First-principles data

hexagonal KPb₂C₂O₆F (space group P6₃/mmc), two-dimensional crystal, 2 layers thick | r2SCAN+D3(BJ) | m_e* 0.95 m0
monoclinic CsInBr₂ (cesium indium bromide) (space group C2/c) | mTASK | m_e* 0.85 m0
Cs2BaSn2S4 (space group C2/m) | HISS | m_e* 0.41 m0
monoclinic Sn₅S₈Se₂ (space group C2/m), two-dimensional crystal, 2 layers thick | DFT (LDA) (remark: doubtful) | m_e* 0.34 m0
tetragonal Pb₄CdS₅ (lead cadmium sulfide) (space group I4/m) | DFT-r2SCAN | m_e* 0.23 m0
trigonal SrNiTeO₆ (space group P312) | r2SCAN+rVV10 | m_e* 2.25 m0
In₂Te₅(II) (space group C2/c), two-dimensional crystal, 2 layers thick | vdW-DF-cx | m_e* 0.24 m0
monoclinic Mg₂AlGa₃Te₈ (magnesium aluminum gallium telluride) (space group C2) | DFT-HSE06 | m_e* 0.50 m0
monoclinic Cd₃Zn₃S₂Te₄ (space group Pm) | DFT-PBEsol (remark: doubtful: the gap is so narrow that the bands may be inverted) | m_e* 0.06 m0
monoclinic AgAuB₂O₄ (space group C2) | r2SCAN+D3(BJ) | m_e* 0.79 m0
monoclinic PbRuO₃ (lead ruthenium oxide) (space group P2₁/m) | r2SCAN+D3(BJ) (remark: doubtful) | m_e* 2.90 m0
trigonal InSiTe₃ (space group P-31m), two-dimensional crystal, 2 layers thick | r2SCAN+D4 | m_e* 0.29 m0
tetragonal Pb₅Se₄Te (space group I4/mmm) | DFT-r2SCAN | m_e* 0.16 m0
Ba2Sr4N3H3 (space group C2/m) | TM | m_e* 0.61 m0
tetragonal Nb₂FePtSn₂ intermetallic (space group I-42d) | r2SCAN+rVV10 (remark: doubtful) | m_e* 0.29 m0
orthorhombic Sb₄S₃Se₃ (space group Pmc2₁), two-dimensional crystal, 2 layers thick | rev-vdW-DF2 | m_e* 0.28 m0